{"compound": "In4Ga3AlP8", "space_group": "Pm, #6", "system": "neutral V_{In} (site 1 of 4), 32-atom cell", "method": "DFT-LDA", "remark": "doubtful", "total magnetic moment per cell [Bohr magnetons]": 0.934}
{"compound": "LiZnCl3", "space_group": "Cmc21, #36", "system": "2D form, 3 layers", "method": "vdW-DF3-opt2", "VBM depth below vacuum [eV]": 7.90}
{"compound": "Nb13W3", "space_group": "Amm2, #38", "system": "neutral V_{Nb} (site 7 of 7), 32-atom cell, Nb-rich", "method": "rev-vdW-DF2", "remark": "doubtful: it includes the strain energy of another functional's geometry", "E_f [eV]": 2.99}
{"compound": "Hf8CN5", "space_group": "P1", "method": "HSEsol", "density of electronic states g(E) within roughly 0.4 eV on either side of the Fermi level [states/eV per atom]": 0.387}
{"compound": "Ge5SiC2", "space_group": "Pm", "method": "vdW-DF2", "density of electronic states g(E) within roughly 0.4 eV on either side of the Fermi level [states/eV per atom]": 0.155}
{"compound": "HfTi3Cu2", "space_group": "P4mm, #99", "system": "neutral V_{Ti} (12-fold site), 24-atom cell, from the pure elements", "method": "OFR2", "remark": "doubtful: it includes the strain energy of another functional's geometry", "E_f [eV]": 2.99}
{"compound": "Fe2Ir (110) surface", "space_group": "C2/m, #12", "system": "5.3 Å film", "method": "PBEsol+DMFT", "largest long-lived d-shell local moment in the paramagnetic state [Bohr magnetons]": 2.790, "maximum short-time (τ = 0) d-shell moment [Bohr magnetons]": 2.950}
{"compound": "Nb2MoAl9", "space_group": "C2/m", "system": "neutral Nb-on-Al antisite (site 3 of 5), 36-atom cell", "method": "HSE06 hybrid DFT", "density of electronic states g(E) within roughly 0.4 eV on either side of the Fermi level [states/eV per atom]": 0.256, "spin polarisation of the electronic states near the Fermi level [%]": 0.58, "total magnetic moment per cell [Bohr magnetons]": 1.646, "highest spin magnetic moment among all atomic sites [Bohr magnetons]": 0.562}